First-principles data

| formula | space group | system | theory | remark | result |
|---|---|---|---|---|---|
| HfZr<sub>2</sub>S<sub>2</sub>Se<sub>4</sub> | P3m1 | under biaxial strain of +1.5% in the (0001) plane, other dimensions fixed | rVV10 | - | lowest zone-center optical phonon frequency (negative if imaginary) 18.88 cm^-1 |
| RbNiAsF<sub>6</sub> | P3 | lattice parameters set to RbNiSbF<sub>6</sub> values | PBEsol | - | lowest zone-center optical phonon frequency (negative if imaginary) 72.24 cm^-1 |
| ZnRuGa | Pmmm | - | SOGGA | - | lowest zone-center optical phonon frequency (negative if imaginary) 108.6 cm^-1 |
| Cd<sub>2</sub>ZnS<sub>3</sub> | P6<sub>3</sub>mc | - | HSE06 | - | lowest zone-center optical phonon frequency (negative if imaginary) 29.04 cm^-1 |
| Ga<sub>4</sub>NP<sub>3</sub> | Pmm2 | - | PET-MAD-S 1.6 (machine-learned potential) | - | lowest zone-center optical phonon frequency (negative if imaginary) 97.38 cm^-1 |
| BaAuGa<sub>2</sub>Al | I-4m2 | - | PBEsol | - | lowest zone-center optical phonon frequency (negative if imaginary) 40.46 cm^-1 |
| TaRhNiLi | I-4m2 | - | HSE06 | - | lowest zone-center optical phonon frequency (negative if imaginary) 167.9 cm^-1 |
| In3SeS | P2/m | - | SevenNet-0 (machine-learned potential) | - | lowest zone-center optical phonon frequency (negative if imaginary) 15.36 cm^-1 |
| Fe<sub>5</sub>Ni | P4/mmm | ε_[001] = -3%, uniaxial | PET-OMat-S (machine-learned potential) | not the ground state | lowest zone-center optical phonon frequency (negative if imaginary) 74.32 cm^-1 |
| rhombohedral BiI6InRb2 | R3, rhombohedral | - | r²SCAN | - | lowest zone-center optical phonon frequency (negative if imaginary) 23.76 cm^-1 |
| Ba<sub>2</sub>GaO<sub>3</sub>Br | P4/nmm | - | MACE-MPA-0+D3(BJ) (machine-learned potential) | - | lowest zone-center optical phonon frequency (negative if imaginary) 34.92 cm^-1 |
| Ga2GeSe | I-42d | at 4 GPa | PBEsol | - | lowest zone-center optical phonon frequency (negative if imaginary) 53.90 cm^-1 |
| IrN2 | P21/c | +1.5% uniaxial strain along [100] | LDA | - | lowest zone-center optical phonon frequency (negative if imaginary) 179.2 cm^-1 |
| BaMg<sub>4</sub>Ga<sub>2</sub>Si | P4/mmm | - | r²SCAN | - | lowest zone-center optical phonon frequency (negative if imaginary) 92.18 cm^-1 |
| ScGaAlN3 | I4mm | - | r²SCAN | - | lowest zone-center optical phonon frequency (negative if imaginary) 121.6 cm^-1 |
| KMg<sub>4</sub>SbBi<sub>2</sub> | P4/mmm | +2.4% strain along the [001] axis, no transverse cell relaxation | PBEsol+D3(BJ) | - | lowest zone-center optical phonon frequency (negative if imaginary) 43.56 cm^-1 |
| Mg<sub>6</sub>S<sub>2</sub>Te<sub>3</sub>Se | P1 | - | PBEsol | - | lowest zone-center optical phonon frequency (negative if imaginary) 43.71 cm^-1 |
| ordered Sc<sub>0.75</sub>In<sub>0.25</sub>N | Pm-3m | at 1.5 GPa | PBEsol | - | lowest zone-center optical phonon frequency (negative if imaginary) 159.3 cm^-1; average lattice thermal conductivity at 300 K 19.73 W m-1 K-1; orientation-averaged phonon thermal conductivity at 300 K for isotopically pure material 19.75 W m-1 K-1 |
| Nb<sub>5</sub>Pd | Cmmm | - | PET-OMat-S (machine-learned potential) | - | lowest zone-center optical phonon frequency (negative if imaginary) 111.8 cm^-1 |
| Cu<sub>2</sub>InScSe<sub>3</sub>S | P1 | - | r²SCAN | - | lowest zone-center optical phonon frequency (negative if imaginary) 56.83 cm^-1 |
| Mo<sub>3</sub>SSe<sub>4</sub>Te | Cm | - | rVV10 | - | lowest zone-center optical phonon frequency (negative if imaginary) 81.28 cm^-1 |
| YCu<sub>3</sub>P<sub>2</sub> | P-3m1 | - | PBEsol | - | lowest zone-center optical phonon frequency (negative if imaginary) 110.3 cm^-1 |
| In3GaB2As6 | P3m1 | - | PET-OMat-S+D3(BJ) (machine-learned potential) | - | lowest zone-center optical phonon frequency (negative if imaginary) 23.36 cm^-1 |
| YPdHgGe<sub>2</sub> | I-4m2 | lattice parameters set to YPdZnGe<sub>2</sub> values | HSE06 | - | lowest zone-center optical phonon frequency (negative if imaginary) 71.22 cm^-1 |